Within PBEsol+U, TiNbO4 (space group No. 14) (remark: has imaginary modes) is found to have an ε∞ of 6.27, a RI of 2.50, a birefringence of 0.126, a sub-bandgap reflectance of 0.184, an electronic part of the polarisability (αel) of 10.5 Å³ per formula unit and a maximum polar LO phonon wavenumber of 784 cm⁻¹.
Within HSE06, Na6MnSe4 (space group P63mc) is found to have an ε∞ of 3.97, a RI of 1.99, a birefringence of 0.030, a sub-bandgap reflectance of 0.110 and an electronic part of the polarisability (αel) of 31.8 Å³ per formula unit.